Calculated properties

crystal; system; theory; remark; Arrhenius activation energy at 250 °C, relative to the adsorbed state [eV]; log10 of the first-order pre-exponential factor for reaction of the adsorbed species in s⁻¹ at 250 °C; log10 of the surface reaction rate constant relative to the adsorbed state, k in s⁻¹, T = 250 °C; log10 of the reverse rate constant in s⁻¹ at 250 °C; log10 of the reaction probability at 250 °C
SiOCH model surface of methylated a-SiO₂ (2.8 Si-CH₃/nm², 1.4 OH/nm²); reaction O-H* + Mo(MeCp)(CO)2(NO) → O-Mo(CO)2(NO)* + MeCpH (Mo(MeCp)(CO)2(NO) = dicarbonyl(methylcyclopentadienyl)(nitrosyl)molybdenum), A = 1.45 nm², P = 10 Pa; transition-state theory on r2SCAN+rVV10; "this method missed its lab check on sticking probabilities; one patch of a glass that a learned potential made; the slab may have a lower form"; 1.19; 12.5; 1.0; 8.7; -11.2